Simulation summary

LiO4Re (I41cd, no. 110) was studied in PBE0, where its min. optical phonon freq. at Γ (imag. as negative) equals 40.34 1/cm.